Calculations on a-Bi₂O₃–BaO (47.1 mol% Bi₂O₃, 52.9 mol% BaO) with r2SCAN (remark: a learned potential made the glass) yield a static dielectric constant of 18.652. With HSE06+SOC, we obtain for bismuth indium sulfide (BiInS₂) [C2/c, No. 15] a undoped Seebeck coefficient (300 K) of -1 μV/K, a undoped Seebeck coefficient (600 K) of -3 μV/K and a undoped Seebeck coefficient (900 K) of -4 μV/K.